Simulation summary

r2SCANh gives Gd3CuO6 (P-1) a r²SCANh bandgap Eg of 1.77 eV and a ΔEg (smallest vertical gap minus band gap, r²SCANh) of 0.34 eV.
DFT (r2SCAN) gives HfTiO4 (P-1) an a-axis lattice thermal conductivity at 300 K (r2SCAN, phonon BTE) of 5.72 W/(m·K), a b-axis lattice thermal conductivity at 300 K from the Boltzmann transport equation with r2SCAN of 6.02 W/(m·K), a c-axis lattice thermal conductivity at 300 K from the Boltzmann transport equation with r2SCAN of 4.36 W/(m·K), a cutoff MFP giving half of the total lattice thermal conductivity at 300 K by the BTE with the r2SCAN meta-GGA of 25.3 nm, a directionally averaged lattice thermal conductivity κl at 300 K for a monoisotopic composition (Peierls–Boltzmann equation, r2SCAN) of 5.41 W/(m·K) and a Γ_4ph/Γ_total of heat-carrying phonons at 300 K (r2SCAN, BTE) of 4.0 %.
derived from displacements and Berry phases for the dielectric response (r2SCAN+U) predicts that PbNi2V2O8 (No. 110) has a mean infrared-active phonon frequency of 100 cm⁻¹.
r2SCAN+rVV10 predicts that Mg2SnSiAs4 (I-4) has a magnetic moment of 0.00 μ_B/atom.
anisotropic Eliashberg theory in r2SCAN predicts that Zr3SiC2 (No. 194) has a r2SCAN superconducting critical temperature from the anisotropic Eliashberg equations with any spin–orbit coupling (SOC) correction applied of 2.6 K.
DFT (PBEsol) predicts that the (201) surface plane of naquite (FeSi) (no spin) has a surface energy σ of 2.74 J/m^2.
self-consistent phonons (a learned potential corrected by r2SCAN, on DFT's structure as the potential relaxed it when warm) gives Ba3AsP2 (No. 189) (temperature: 300) a SCPH stabilisation temperature with a machine-learned force field corrected to the r2SCAN level of 0.0 K and a degree of anharmonicity σ at 300 K from SCPH with a machine-learned potential corrected to r2SCAN, neglecting zero-point vibrations of 0.22.
Meep, on r2SCAN gives La11Ir4In9 (No. 65) a dense-line contrast of the mask of 92.9 % and a two-pitch best-focus delta of the mask of 14.1 nm.